Simulation summary

crystal; space group; case; method; remark; result
monoclinic HfO2; P21/c; S on O's site next to interstitial Cu; r2SCAN; a level of S_O–Cu_i may be missing; "metastable transition level (5+/4+) above Ev 0.13 eV; metastable transition level (4+/3+) above Ev 0.87 eV; metastable triple donor level (3+/2+) above Ev 0.54 eV; metastable donor level (+/0) above Ev 4.13 eV; metastable acceptor level (0/-) above Ev 3.77 eV"
m-ZrO₂; -; (Al_Zr–La_Zr) defect complex; HSE06; the host may rearrange around Al_Zr–La_Zr(0); "metastable acceptor level (0/-) above Ev 1.81 eV; metastable acceptor level (0/-) below Ec 3.40 eV"